Computed values

DFT (r2SCAN) predicts that an O atom (bonded to 2 Ga and 1 Zn; 2.76 Å from the defect) at an O vacancy holding one H (charge +1; as H on metal; the missing O was bonded to 2 Ga and 1 Zn; nearest metals Ga at 1.6 Å, Zn at 2.6 Å, Ga at 2.7 Å, Ga at 2.9 Å and Ga at 3.1 Å) in amorphous multicomponent oxide with In, Ga and Zn cations in a mole ratio of 1:2:1 (remark: not checked against measurements; a learned potential made the glass; without the cell's charged background, about 0.2 eV higher per unit of positive charge; with the core hole its sign may differ) has a ΔE$_{B}$(O 1s, initial state) with respect to the pristine-film O average of 0.32 eV and an O 1s binding energy shift in the initial-state approximation, relative to the same atom without the defect of 0.24 eV.